Calculated properties

HSE06 hybrid DFT run on CoRh2Se2S2 in Imma (remark: doubtful: it includes the strain energy of another functional's geometry) finished: formation energy from the elements = -0.41 eV/atom
DFT-LDA run on Pb2SeTe in C2/m (remark: doubtful: it includes the strain energy of another functional's geometry) finished: formation energy from the elements = -0.43 eV/atom
MACE-MPA-0 (machine-learned potential) run on Al2Cu3Ni in P3m1 finished: formation energy from the elements = -0.05 eV/atom
SCAN run on Mo2Nb4SiGe3 in Amm2 (remark: doubtful: it includes the strain energy of another functional's geometry) finished: formation energy from the elements = -0.42 eV/atom
r2SCAN meta-GGA run on LaY5N6 in C2/m finished: formation energy from the elements = -1.87 eV/atom
r2SCAN+D3(BJ) run on Mo2WTa2S10 in Cm, ultrathin sheet, 1-layer slab finished: formation energy from the elements = -1.04 eV/atom
rVV10 run on SnZnTi2 in I4/mmm (remark: doubtful: it includes the strain energy of another functional's geometry) finished: formation energy from the elements = -0.23 eV/atom
GAM run on Al5NiRh2Ru2 in P4mm (remark: doubtful: it includes the strain energy of another functional's geometry) finished: formation energy from the elements = -0.85 eV/atom
MACE-MPA-0 (machine-learned potential) run on Li3PS2O2 in Fmm2 (remark: doubtful: it relaxed to a cell whose proportions differ from the given one's by over 8%) finished: formation energy from the elements = -1.63 eV/atom
DFT-LDA run on Be2H3BO5 in P1 (remark: doubtful: it includes the strain energy of another functional's geometry) finished: formation energy from the elements = -2.34 eV/atom
SCAN+rVV10 run on MgZn2SnSe4 in I-42m finished: formation energy from the elements = -0.68 eV/atom
r2SCAN meta-GGA run on Au5Al in P-62m (remark: doubtful: it includes the strain energy of another functional's geometry) finished: formation energy from the elements = -0.13 eV/atom